{"formula": "orthorhombic InSbTe3", "sg": "#71", "xc": "DFT-LDA", "theoretical energy band gap [eV]": 0.00}
{"formula": "trigonal YLuAl2O6", "sg": "#164", "case": "uniaxial strain ∥ [0001]: +3.6%, transverse dimensions constant", "xc": "HSE06@PBE", "theoretical energy band gap [eV]": 5.20}